DFT results

compound  space group  case  theory  remark  result
PbBi2Si2O8  R-3m  -  r²SCAN+rVV10  -  average volume per atom 12 Å³ per atom
Ca1 P2 Se6 Sn1  P21, #4  -  r²SCAN  -  formation energy -0.7 eV/atom
Ba1 La2 S4  I-42d, #122  -  HSE  -  theoretical smallest direct gap 3.07 eV
Co6 Sc1 Ti1  Fm-3m, #225  -  r²SCAN  -  degree of spin polarization of the current -9 %; min. plasma freq. over all directions 3.56 eV; maximum plasma frequency over all directions 3.56 eV; bulk resistivity times mean free path, ρ0λ 16.8 10⁻¹⁶ Ω m²; resistivity–mean free path product along the most favorable axis 16.8 10⁻¹⁶ Ω m²; ρλ along the worst axis 16.8 10⁻¹⁶ Ω m²
B2 Li1 Ru2  P4/mbm, #127  -  GGA-PBEsol  -  magnetic moment 0.0 Bohr magnetons per atom
F4 Fe1 Tl1  P4/mmm, #123  -  r²SCAN, averaged at 300 K  -  average effective mass of holes 3.60 mₑ
sphalerite (ZnS)  -  temperature: 900, doping: 20  r²SCAN's bands with HSE06's correction to the gap (without spin-orbit coupling)  -  theoretical band gap of the band structure used (negative for band overlap) 3.28 eV
Al5 Co1 Li1  P4/mmm, #123  -  r²SCAN  -  magnetic moment 0.0 Bohr magnetons per atom
Al1 Pd1 Y2  Fm-3m, #225  -  GGA-PBEsol  -  average volume per atom 22 Å³ per atom
Al3 Cs2 F12 K1  R-3m, #166  -  r²SCAN  -  density 3.77 g cm⁻³; decomposition energy (negative if stable) -13 meV per atom; cohesion energy 4.97 eV/atom
Pt1 Si3 Sr1  I4mm, #107  -  r²SCAN  -  average volume per atom 18 Å³ per atom
Cu1 Ge1 Sc1  P-62m, #189  -  r²SCAN  -  magnetic moment 0.0 Bohr magnetons per atom
Re1 Ti2  P-3m1, #164  -  GGA-PBE  -  magnetic moment 0.0 Bohr magnetons per atom
Be2ThB2O7  Pnma  -  r²SCAN  without LO-TO splitting  highest Γ-point phonon frequency 1202 cm-1
Be2AlB4  Immm  -  r²SCAN  -  ω_log 39.7 meV; intrinsic London penetration depth calculated with r²SCAN 31 nm; intrinsic coherence length ξ0 from r²SCAN 252 nm; Fermi-surface variation of the superconducting energy gap Δ calculated with r2SCAN 44 %; r2SCAN product λ⟨ω²⟩ of EPC constant and mean square phonon frequency 1568 meV²
Os1 P1 Ti1  P-62m, #189  -  r²SCAN  -  width of the spectral range with hyperbolic behavior 0.00 eV; C* value in CIELAB colour space 1; CIE L* 77; color coordinate a* 0.00; CIE b* -1; lowest plasma energy Ep over electric-field directions 2.00 eV
baddeleyite-type NbON  P21/c  -  DD-r²SCANH with spin-orbit coupling  -  DD-r²SCANH Eg(min. direct) − Eg(fundamental) 0.14 eV
Bi1 F6 Li3  Fm-3m, #225  -  HSE  -  formation energy -2.6 eV/atom
O21 Sc16  P-1, #2  -  r²SCAN  -  density 3.67 g cm⁻³; decomposition energy (negative if stable) 47 meV per atom
As1 Ba1  Fm-3m, #225  -  r²SCAN+rVV10  -  density 4.70 g cm⁻³; decomposition energy (negative if stable) 373 meV per atom; cohesion energy 3.57 eV/atom; DOS(EF) 1.44 per eV per atom
CaNiIn4  Cmcm  -  r²SCAN  -  solar-weighted absorptance of a planar surface 32 %; plasmonic quality factor −ε1/ε2 at 633 nm 0.48; R(633 nm) 66 %; daylight transmittance at a film thickness of 10 nm 20 %; polarization-dependent reflectance difference (633 nm) 4 points; imaginary part of the interband dielectric function averaged over 800–2500 nm 42.4
Cu1 Ga1 Pd2  I4/mmm, #139  -  GGA-PBEsol  -  formation energy -0.5 eV/atom
Ac2 Ba1 S3 Te3  Pmmn, #59  -  r²SCAN+rVV10  -  lowest plasma energy Ep over electric-field directions 0.11 eV; solar-weighted absorptance of a planar surface 42 %; plasmonic quality factor −ε1/ε2 at 1064 nm 6.36; R(1064 nm) 70 %; daylight transmittance at a film thickness of 10 nm 89 %; polarization-dependent reflectance difference (1064 nm) 74 points
Au1 Ba2 Bi4  Amm2, #38  -  GGA-PBE  -  formation energy -0.6 eV/atom